| Formula | Space group | System | Method | Remark | Result |
|---|---|---|---|---|---|
| MoO(OH)Cl₂* + H* → MoOCl₂* + H₂O* on Si-terminated tetragonal MoSi₂(112) | - | - | RPBE//rev-vdW-DF2 | this method puts whole depositions too far uphill | energy of reaction with all species adsorbed separately 0.63 eV |
| Ga1 N1 | P6₃mc | substitutional Bi solute on the N site at the (0001) growth fault (I1), q = 0 | r2SCAN | - | bismuth Bader net charge at the nearest site to the fault plane -0.74 e; d_NN(Bi), site closest to fault plane 2.41 Å; QTAIM charge of Bi at a site remote from the fault -0.75 e; nearest-neighbor distance of Bi far from the fault 2.411 Å; relaxation volume far from the fault 26.7 Å^3 |
| the aqueous cleavage of the Si-N bond of Si(NH2)F2-N(SiH3)2 (a cluster model of silicon nitride) by OH⁻ | - | 3 further explicit waters, etchant at 1 mol/L, associative path | r2SCAN-D4/SMD//B3LYP-D4 | this method missed its lab check | relative Gibbs energy of intermediate 3 (adduct, 25 °C, separated reactants = 0) -59.0 kJ/mol; Gibbs free energy change from the separated reactants to the fourth intermediate (an adduct) at 25 °C -4.0 kJ/mol; free energy of TS5 (Si-N bond breaking) at 25 °C with respect to the separated reactants -2.1 kJ/mol; G_rel of the product complex (25 °C, reference: infinitely separated reactants) -74.6 kJ/mol |
| 4H-SiC | P6₃mc | Pt atom occupying a Si lattice site, hexagonal Si site, spin moment 1 μB in charge state +1 and 2 μB in charge state 0 | r2SCAN | the spin is unsure | mass-weighted atomic displacement between the relaxed +1 and 0 charge states 0.74 amu^½ Å; largest atomic displacement between the +1 and 0 charge states 0.07 Å |